DFT results

[PBEsol] Zr₄TaNbMo₂N₈ (Fmm2, orthorhombic), (001) plane strained biaxially by +2%: maximum first-shell bond length around niobium = 2.229 Å, εzz (z normal to the (001) plane) = -1.338 %
[r2SCAN] Nb₂AsP (Cc, monoclinic), (001) plane strained biaxially by -0.8%: maximum first-shell bond length around niobium = 2.623 Å, εzz (z normal to the (001) plane) = 0.686 %
[PBE] TiNbAl₆ (Cmmm, orthorhombic), under uniaxial strain of -1% in the [100] direction: maximum first-shell bond length around niobium = 2.893 Å, mean lateral strain ε_lat = 0.113 %
[PBE] Ti₂NbVO₈ (Pmmm, orthorhombic), (001) plane strained biaxially by -1.5%: maximum first-shell bond length around niobium = 2.000 Å, εzz (z normal to the (001) plane) = 0.626 %
[PBEsol] NbW₂Mo₂ (Fmmm, orthorhombic), (100) plane strained biaxially by +1%: maximum first-shell bond length around niobium = 3.252 Å, εzz (z normal to the (100) plane) = -0.727 %
[PBE] Nb2CSi (Pmmn), at 6 GPa: maximum first-shell bond length around niobium = 2.366 Å, (V − V0)/V0 = -2.998 %
[PBEsol] Pb₂ScNbO₆ (Amm2, orthorhombic), under uniaxial strain of +0.5% in the [100] direction: maximum first-shell bond length around niobium = 1.958 Å, mean lateral strain ε_lat = -0.162 %
[PBE] Ta₂NbAsO₁₀ (Pm, monoclinic), at 20 GPa: maximum first-shell bond length around niobium = 2.192 Å, (V − V0)/V0 = -9.297 %
[r2SCAN] Ta₃Zr₂NbN₃ (Cm, monoclinic), (001) plane strained biaxially by +1.5%: maximum first-shell bond length around niobium = 2.223 Å, εzz (z normal to the (001) plane) = -1.111 %
[PBE] Ta₃NbTi₂C₆ (Pm, monoclinic), (001) plane strained biaxially by +1.5%: maximum first-shell bond length around niobium = 2.289 Å, εzz (z normal to the (001) plane) = -0.910 %
[PBE] Nb₃AsP₂ (Imm2, orthorhombic), under uniaxial strain of +1% in the [100] direction: maximum first-shell bond length around niobium = 2.627 Å, mean lateral strain ε_lat = -0.322 %
[r2SCAN] HfTaNb₂C₄ (Cmmm, orthorhombic), at 1.5 GPa: maximum first-shell bond length around niobium = 2.254 Å, (V − V0)/V0 = -0.488 %
[PBEsol] HfTi₂Nb₃N₆ (C2/m, monoclinic), under uniaxial strain of +1% in the [001] direction: maximum first-shell bond length around niobium = 2.259 Å, mean lateral strain ε_lat = -0.299 %
[PBEsol] TaNbMo₂Ir₄Si₄ (Pm, monoclinic), (001) plane strained biaxially by -0.8%: maximum first-shell bond length around niobium = 3.344 Å, εzz (z normal to the (001) plane) = 0.642 %
[r2SCAN] TaNbMoP₃ (Amm2, orthorhombic), under uniaxial strain of +1% in the [100] direction: maximum first-shell bond length around niobium = 2.539 Å, mean lateral strain ε_lat = -0.371 %
[PBEsol] Nb2CN (Pmmn), -2% uniaxial strain along [001]: maximum first-shell bond length around niobium = 2.235 Å, mean lateral strain ε_lat = 0.577 %